{"compound": "reaction Ru(chd)* → Ru(cyclo[CH2CHCHCHCHCH])* + H* on Ru(0001)", "system": "chd: 1,3-cyclohexadiene", "method": "r2SCAN+rVV10//rev-vdW-DF2", "remark": "this method puts whole depositions too far uphill", "reaction energy (each species adsorbed separately) [eV]": -0.56}
{"compound": "CH₂CO* → CH₂* + CO* on Rh(211)", "method": "r2SCAN+rVV10//rev-vdW-DF2", "remark": "not checked against measurements; the slab's lower magnetic state isn't used", "reaction energy (each species adsorbed separately) [eV]": -0.59}
{"compound": "reaction Cu(cyclo[CH2CH2CHCHCH2CHCHCH])(hfac)* → Cu(hfac)* + cyclo[CH2CH2CHCHCH2CHCHCH]* on Al-terminated θ-CuAl2(001)", "system": "hfac: hexafluoroacetylacetonate", "method": "RPBE//rev-vdW-DF2", "remark": "this method puts whole depositions too far uphill; a pose with a barely broken bond is lower", "reaction energy (each species adsorbed separately) [eV]": -0.66}
{"compound": "elementary step MoHF₄* + * → MoF₄* + H* on Mo(110)", "method": "optB88-vdW//rev-vdW-DF2", "remark": "this method puts whole depositions too far uphill", "reaction energy (each species adsorbed separately) [eV]": -0.55}
{"compound": "amorphous HfO₂ surface with an OH density of 6.7 nm⁻²", "system": "reaction [C2H3O2]* + Hf(OtBu)4 → OtBu* + [C2H3O2]Hf(OtBu)3* (Hf(OtBu)4 = tetrakis(tert-butoxo)hafnium) at a full inhibitor layer of acetic acid (bound by AcOH + OH* → C2H3O2* + H2O; 6.7 per nm²), less one molecule per cell,, simulation cell cross-section 1.19 nm²", "method": "rev-vdW-DF2//r2SCAN+rVV10", "remark": "not checked against measurements; one patch of a glass that a learned potential made; other bonds change too", "reaction energy (from the separated reactants to the adsorbed products) [eV]": -0.29}
{"compound": "glassy Al₂O₃", "system": "reaction Al-O + HBr → Al-Br + H-O of one molecule with one Al-O bond, bond selected as typical, Al–O distance 1.79 Å, first shell of 4 O for the attacked Al and 3 Al for the leaving O, Al–O–Al angles involving the bond 125°, 134°", "method": "PBE0-D3(BJ) on r2SCAN+rVV10 geometries", "remark": "the same calculation in r2SCAN+rVV10 missed its lab check on reaction energies; a learned potential made the glass; other bonds change too; the search is unsure in glasses with a metal; the molecule falls apart with no barrier", "reaction energy (from the free gas and the empty glass, negative if favourable) [eV]": 2.76}
{"compound": "surface reaction CH₃CH(ads) → CH₂CH(ads) + H(ads) on ScSi(010) with mixed Sc/Si termination (c < a < b)", "method": "optB88-vdW//rev-vdW-DF2", "remark": "not checked against measurements", "reaction energy (each species adsorbed separately) [eV]": -0.47}
{"compound": "the reaction AlFI* → AlI* + F* on Al-terminated γ-TiAl(110)", "method": "RPBE//rev-vdW-DF2", "remark": "this method puts whole depositions too far uphill", "reaction energy (each species adsorbed separately) [eV]": 0.35}
{"compound": "Si(100)-(2×1), with one Cl on each dimer atom", "system": "etch step (*Si)2(*SiCl)SiCl + Br2(g) → (*Si)2SiBrCl + *SiBrCl (Br2 breaking the Si-Si dimer bond), 1.18 nm² cell", "method": "HSE06-D3(BJ)//r2SCAN+rVV10", "remark": "not checked against measurements; a ligand bridges two atoms, which the equation doesn't show", "reaction energy (from the separated reactants to the product) [eV]": -0.65}
{"compound": "hydroxylated m-ZrO₂(1̄11) slab carrying 4.5 bridging OH per nm²", "system": "reaction O-H* + MoO2Cl2 → O-MoO2Cl* + HCl at a full inhibitor layer of (dimethylamino)trimethylsilane (bound by SiMe3(NMe2) + H* → SiC3H9* + C2H7N; 3.0 per nm²), less one molecule per cell,, simulation cell cross-section 1.33 nm²", "method": "HSE06-D3(BJ)//r2SCAN+rVV10", "remark": "not checked against measurements", "reaction energy (from the separated reactants to the separated products) [eV]": -1.69}
{"compound": "NH₃* dissociation to NH₂* + H* on Si-terminated IrSi(011) (cell axes ordered b < a < c)", "method": "optB88-vdW//rev-vdW-DF2", "remark": "not checked against measurements", "reaction energy (each species adsorbed separately) [eV]": -0.03}
{"compound": "elementary step CH₃C(C)CH₃* + * → CH₃C(C)CH₂* + H* on Ni(111)", "method": "rev-vdW-DF2", "remark": "not checked against measurements", "reaction energy (each species adsorbed separately) [eV]": 0.10}
{"compound": "WCl₆* → WCl₅* + Cl* on the Si-terminated tetragonal WSi₂(112) surface", "method": "r2SCAN+rVV10//rev-vdW-DF2", "remark": "this method puts whole depositions too far uphill", "reaction energy (each species adsorbed separately) [eV]": -1.64}
{"compound": "elementary step SiClN(CH₃)₂* + * → SiN(CH₃)₂* + Cl* on NiSi₂(111) with Si termination", "method": "RPBE//rev-vdW-DF2", "remark": "not checked against measurements", "reaction energy (each species adsorbed separately) [eV]": -0.19}
{"compound": "Mo(NH₂)F₄* → Mo(HF)(NH)F₃* on the Mo/N-terminated β-Mo₂N(001) surface", "method": "rev-vdW-DF2", "remark": "this method puts whole depositions too far uphill", "reaction energy (each species adsorbed separately) [eV]": 1.09}
{"compound": "elementary step SiCl₄* + * → SiCl₃* + Cl* on NbSi₂(101̄2) with Si termination", "method": "optB88-vdW//rev-vdW-DF2", "remark": "not checked against measurements", "reaction energy (each species adsorbed separately) [eV]": -1.06}
{"compound": "SiO₂ (amorphous, dried, strained exposed Si, 1.4 free OH/nm²)", "system": "reaction PH3 → PH2* + H* (with the H going to the surface's O, opening one of the surface's Si-O bonds), simulation cell cross-section 1.45 nm²", "method": "r2SCAN+rVV10", "remark": "not checked against measurements; one patch of a glass that a learned potential made; the slab has a lower form", "reaction energy (from the separated reactants to the adsorbed products) [eV]": -1.18}
{"compound": "surface reaction CH₂CH* + O* ⟶ C₂H₂* + OH* on the Ir(111) slab", "method": "r2SCAN+rVV10//rev-vdW-DF2", "remark": "not checked against measurements", "reaction energy (each species adsorbed separately) [eV]": -0.19}
{"compound": "decomposition of adsorbed CH₃CHCH to adsorbed CH₃CCH and adsorbed H on the silicon-terminated (101̄1) face of hexagonal MoSi₂", "method": "optB88-vdW//rev-vdW-DF2", "remark": "not checked against measurements", "reaction energy (each species adsorbed separately) [eV]": -0.19}
{"compound": "SiHCl₂(a) → SiHCl(a) + Cl(a) on the (110) face of CsCl-prototype RuSi terminated by both Ru and Si", "method": "RPBE//rev-vdW-DF2", "remark": "not checked against measurements", "reaction energy (each species adsorbed separately) [eV]": 0.67}
{"compound": "hybrid organosilica glass (SiCOH) with CH₂ substituted for one in four bridging oxygens (simulation cell Si₃₂C₁₆O₄₈H₃₂)", "system": "reaction Si-C + H2 → Si-H + H-C of one molecule with one Si-C bond, lowest of all such bonds tested", "method": "PBE0-D3(BJ) on r2SCAN+rVV10 geometries", "remark": "the same calculation in r2SCAN+rVV10 missed its lab check on reaction energies; the glass is a bond-switching model", "reaction energy (from the free gas and the empty glass, negative if favourable) [eV]": -0.25}
{"compound": "reaction ScHCp2* → ScCp2* + H* on Al/Sc-terminated Al3Sc(111)", "method": "r2SCAN+rVV10//rev-vdW-DF2", "remark": "this method puts whole depositions too far uphill", "reaction energy (each species adsorbed separately) [eV]": -0.07}
{"compound": "elementary step CNH₂* + * → NH₂* + C* on Co(0001)", "method": "optB88-vdW//rev-vdW-DF2", "remark": "not checked against measurements", "reaction energy (each species adsorbed separately) [eV]": 0.37}
{"compound": "reaction Ti(CH3CH(CH2)CH3)CpCl2* + H* → TiCpCl2* + CH3CH(CH3)CH3* on Al-terminated Al3Ti(110)", "method": "RPBE//rev-vdW-DF2", "remark": "this method puts whole depositions too far uphill", "reaction energy (each species adsorbed separately) [eV]": -2.11}
{"compound": "surface decomposition of Si₂Cl₆* to SiCl₂SiCl₃* + Cl* on the Si termination of TiSi₂(111) in the C54 phase", "method": "r2SCAN+rVV10//rev-vdW-DF2", "remark": "not checked against measurements", "reaction energy (each species adsorbed separately) [eV]": -0.83}
{"compound": "clean W(110)", "system": "reaction AlMe2(OiPr) → AlC4H10O* + CH3* (AlMe2(OiPr) = isopropoxodimethylaluminium), simulation cell cross-section 1.13 nm²", "method": "RPBE//r2SCAN+rVV10", "remark": "not checked against measurements", "reaction energy (from the separated reactants to the adsorbed products, with the surface annealed) [eV]": -1.36}
{"compound": "SiHI* dissociation to SiH* + I* on Ni-terminated δ-Ni₂Si(100) (cell axes ordered b < a < c)", "method": "RPBE//rev-vdW-DF2", "remark": "not checked against measurements", "reaction energy (each species adsorbed separately) [eV]": -0.45}
{"compound": "splitting of surface-bound Ta(CH₃O)₃(NH) into surface-bound Ta(CH₃O)₃ and NH on the nitrogen-terminated (101̄1) face of the epsilon phase of TaN", "method": "r2SCAN+rVV10//rev-vdW-DF2", "remark": "this method puts whole depositions too far uphill", "reaction energy (each species adsorbed separately) [eV]": 0.02}
{"compound": "reaction Ti(N(CH3)2)Cl* → Ti(N(CH3)2)* + Cl* on N/Ti-terminated TiN(100)", "method": "r2SCAN+rVV10//rev-vdW-DF2", "remark": "this method puts whole depositions too far uphill", "reaction energy (each species adsorbed separately) [eV]": 1.46}
{"compound": "B–O bond scission of BO* to B* + O* over the Al/Rh termination of RhAl(110)", "method": "RPBE//rev-vdW-DF2", "remark": "not checked against measurements", "reaction energy (each species adsorbed separately) [eV]": 1.29}
{"compound": "amorphous Si-O-C network in which 9% of the atoms are C and none are H (model stoichiometry Si₄₂C₁₀O₆₄)", "system": "reaction Si-O + NH3 → Si-NH2 + H-O of one molecule with one Si-O bond, lowest of all such bonds tested", "method": "PBE0-D3(BJ) on r2SCAN+rVV10 geometries", "remark": "the same calculation in r2SCAN+rVV10 missed its lab check on reaction energies; the glass is a bond-switching model", "reaction energy (from the free gas and the empty glass, negative if favourable) [eV]": -1.26}
{"compound": "porous low-k organosilicate glass (SiCOH) with two methyl groups per three Si atoms (simulated as Si₂₇C₁₈O₄₅H₅₄)", "system": "reaction Si-CH3 + H2O → Si-OH + CH4 of one molecule with one Si-CH3 bond, attack at the Si of one SiO3C1 unit, 1.84 Å bond picked for low final-state energy, leaving C attached to 3 H and 1 Si at 110°, 111° and 111° to this bond", "method": "rev-vdW-DF2 on r2SCAN+rVV10 geometries", "remark": "the same calculation in r2SCAN+rVV10 missed its lab check on reaction energies; the glass is a bond-switching model", "reaction energy (from the free gas and the empty glass, with the by-product removed to the gas, negative if favourable) [eV]": -1.17}